DFT results

Formula & System & Method & Remark & Shortest bond length I-Cu (to the surface) [Å] & Longest bond length I-Cu (to the surface) [Å] & Height above the adsorbate-free surface's top heavy atom [Å] \\
\hline
pristine Cu(111) & I atom (bonded to 3 Cu of the surface; one of 2 alike) of intact adsorbed SiH2I2, adsorbate coverage of 1.14 per nm² & r2SCAN+rVV10 & partly dissociated, with a bond stretched by over 18%; at best metastable, as a reacted form is lower & 2.64 & 2.94 & 2.3 \\